Simulation summary

crystal, symmetry, functional, result
LaPd4Ga2, P42/mnm, r2SCAN, n(La 5d) per atom summed over filled states 2.1; occupied La 5d band center relative to the Fermi level -2.81 eV; n(La 4f) per atom summed over filled states 0.2; occupied La 4f band center relative to the Fermi level -2.03 eV; n(Pd 4d) per atom summed over filled states 9.3; occupied Pd 4d band center relative to the Fermi level -3.10 eV
Hf2Fe2CoRhAl2, P-4m2, r2SCAN, n(Rh 4d) per atom summed over filled states 8.3; VBM-referenced center of mass of the occupied Rh 4d partial DOS -3.44 eV; n(Al 3p) per atom summed over filled states 2.4; VBM-referenced center of mass of the occupied Al 3p partial DOS -3.34 eV
Sr2Ag3AuIn4, P-4m2, r2SCAN, n(In 5p) per atom summed over filled states 2.5; occupied In 5p band center relative to the Fermi level -2.35 eV
MnRh2Cu, P4/mmm, r2SCAN, n(Mn 3d) per atom summed over filled states 5.5; occupied Mn 3d band center relative to the Fermi level -2.88 eV; n(Rh 4d) per atom summed over filled states 8.4; occupied Rh 4d band center relative to the Fermi level -2.63 eV; n(Cu 3d) per atom summed over filled states 9.7; occupied Cu 3d band center relative to the Fermi level -2.91 eV
HfZr2Ni2Rh2As4, Pm, r2SCAN, n(Rh 4d) per atom summed over filled states 8.3; occupied Rh 4d band center relative to the Fermi level -2.76 eV; n(As 4s) per atom summed over filled states 1.5; occupied As 4s band center relative to the Fermi level -12.04 eV; n(As 4p) per atom summed over filled states 3.7; occupied As 4p band center relative to the Fermi level -4.24 eV
BaPt4Ge12, Im-3, r2SCAN, n(Ba 5p) per atom summed over filled states 5.9; occupied Ba 5p band center relative to the Fermi level -13.19 eV; n(Pt 5d) per atom summed over filled states 8.9; occupied Pt 5d band center relative to the Fermi level -3.72 eV; n(Ge 4s) per atom summed over filled states 1.5; occupied Ge 4s band center relative to the Fermi level -8.12 eV
TlCaCuCl4, P21/m, r²SCAN+rVV10, n(Tl 6s) per atom summed over filled states 2.0; VBM-referenced center of mass of the occupied Tl 6s partial DOS -4.60 eV; n(Tl 6p) per atom summed over filled states 0.7; n(Cu 3d) per atom summed over filled states 9.8; VBM-referenced center of mass of the occupied Cu 3d partial DOS -0.70 eV; n(Cl 3p) per atom summed over filled states 5.6
Zr2AuO, Cmcm, r2SCAN, n(Zr 4d) per atom summed over filled states 2.9; occupied Zr 4d band center relative to the Fermi level -2.84 eV; n(Au 5d) per atom summed over filled states 9.5; occupied Au 5d band center relative to the Fermi level -5.33 eV; n(O 2p) per atom summed over filled states 4.8; occupied O 2p band center relative to the Fermi level -7.40 eV
HfZr2TiO, P4/mmm, r2SCAN, n(O 2p) per atom summed over filled states 4.9; occupied O 2p band center relative to the Fermi level -7.08 eV
Tl2InPaTe4, P2/m, r²SCAN+rVV10, n(Tl 6s) per atom summed over filled states 1.9; occupied Tl 6s band center relative to the Fermi level -5.39 eV; n(Tl 6p) per atom summed over filled states 1.1; n(In 5s) per atom summed over filled states 1.5; occupied In 5s band center relative to the Fermi level -4.20 eV; n(In 5p) per atom summed over filled states 1.5
MnSb3, Im-3, r²SCAN+rVV10, n(Mn 3d) per atom summed over filled states 5.6; occupied Mn 3d band center relative to the Fermi level -3.44 eV; n(Sb 5s) per atom summed over filled states 1.8; occupied Sb 5s band center relative to the Fermi level -9.57 eV; n(Sb 5p) per atom summed over filled states 3.4; occupied Sb 5p band center relative to the Fermi level -3.20 eV
KIrH2Cl8, P-1, r²SCAN+rVV10, n(Cl 3p) per atom summed over filled states 5.3; VBM-referenced center of mass of the occupied Cl 3p partial DOS -2.26 eV